Simulation summary

r²SCAN predicts that PaC (Fm-3m) has a volume of 16 Å³ per atom.
r²SCAN gives In2AlAsSe3 (P2221) an electronic permittivity of 7.70.